Within DD-r²SCAN, a nearest-neighbor F(O)–V(O) pair in alpha-alumina in R-3c, #167 (net spin 0 μB at charge +3 and 1 μB at charge +2, in a metastable form at charge +3) (remark: the pair isn't bound at some charges; such values missed their lab check) is found to have an energy released on relaxing charge state +3 from the equilibrium geometry of charge state +2 to its own of 1.66 eV, a Huang–Rhys factor S for relaxation in charge state +3 from the geometry of charge state +2 of 27, an effective vibrational quantum ħΩ at charge +3 along the generalized coordinate Q between charge states +3 and +2 of 55 meV, an energy released on relaxing charge state +2 from the equilibrium geometry of charge state +3 to its own of 1.65 eV, a Huang–Rhys factor S for relaxation in charge state +2 from the geometry of charge state +3 of 26 and an effective vibrational quantum ħΩ at charge +2 along the generalized coordinate Q between charge states +3 and +2 of 55 meV. Within r2SCAN, a nearest-neighbor Al(Hf)–V(O) pair in monoclinic hafnium oxide in P21/c, #14 (on the O site with 4 Hf neighbours at a mean 2.20 Å, net spin 1 μB at charge 0 and 0 μB at charge -1, in a metastable form at charge 0) (remark: such values missed their lab check) is found to have an energy released on relaxing charge state 0 from the equilibrium geometry of charge state -1 to its own of 0.95 eV, a Huang–Rhys factor S for relaxation in charge state 0 from the geometry of charge state -1 of 28, an effective vibrational quantum ħΩ at charge 0 along the generalized coordinate Q between charge states 0 and -1 of 27 meV, an energy released on relaxing charge state -1 from the equilibrium geometry of charge state 0 to its own of 0.93 eV, a Huang–Rhys factor S for relaxation in charge state -1 from the geometry of charge state 0 of 27 and an effective vibrational quantum ħΩ at charge -1 along the generalized coordinate Q between charge states 0 and -1 of 28 meV. A nearest-neighbor Sn(Si)–F(i) pair in silicon-I (net spin 0 μB at charge +1 and 1 μB at charge 0, in a metastable form at charge +1) was studied in HISS (remark: it has rearranged away from the named sites; one charge is never the lowest (negative U); the pair isn't bound at some charges; from an extrapolated curve; such values missed their lab check), where its energy released on relaxing charge state 0 from the equilibrium geometry of charge state +1 to its own equals 0.10 eV and its Huang–Rhys factor S for relaxation in charge state 0 from the geometry of charge state +1 equals 8.7. Within r2SCAN, F on O's site next to Mg on Si's site in α-quartz SiO2 in P3221 (net spin 0 μB at charge +1 and 1 μB at charge 0) (remark: it has rearranged away from the named sites; the spin is unsure; one charge would lose its carrier to a band; from an extrapolated curve; such values missed their lab check) is found to have an energy released on relaxing charge state +1 from the equilibrium geometry of charge state 0 to its own of 1.19 eV. Within HSE06, Pd(Zr) in monoclinic zirconia (net spin 2 μB at charge +2 and 1 μB at charge +1, in a metastable form at charge +2) (remark: the same atoms are lower as another defect; from an extrapolated curve; such values missed their lab check) is found to have an energy released on relaxing charge state +2 from the equilibrium geometry of charge state +1 to its own of 0.81 eV and a Huang–Rhys factor S for relaxation in charge state +2 from the geometry of charge state +1 of 21. Ge on Hf's site in HfZrO4 in Pc (net spin 0 μB at charge 0 and 1 μB at charge -1) was studied in HSE06 (remark: one charge is never the lowest (negative U); from an extrapolated curve; such values missed their lab check), where its energy released on relaxing charge state -1 from the equilibrium geometry of charge state 0 to its own equals 1.82 eV. Within HISS, Ge on La's site in hexagonal La2O3 in P-3m1 (net spin 1 μB at charge 0 and 0 μB at charge -1, in a metastable form at charge 0) (remark: one charge is never the lowest (negative U); such values missed their lab check) is found to have an energy released on relaxing charge state 0 from the equilibrium geometry of charge state -1 to its own of 1.38 eV, a Huang–Rhys factor S for relaxation in charge state 0 from the geometry of charge state -1 of 37, an effective vibrational quantum ħΩ at charge 0 along the generalized coordinate Q between charge states 0 and -1 of 33 meV, an energy released on relaxing charge state -1 from the equilibrium geometry of charge state 0 to its own of 1.45 eV, a Huang–Rhys factor S for relaxation in charge state -1 from the geometry of charge state 0 of 40 and an effective vibrational quantum ħΩ at charge -1 along the generalized coordinate Q between charge states 0 and -1 of 33 meV.